RbClF$_2$ (C2/m), same cell size and shape as CsClF$_2$ / HSE06 / calculated minimum direct band gap: 5.567 eV
Pd$_3$Zn$_6$Ir$_2$Ru (Cmmm) / r2SCAN+rVV10 / mean density of states in a window of roughly ±0.4 eV centred on E$_F$: 0.531 states/eV per atom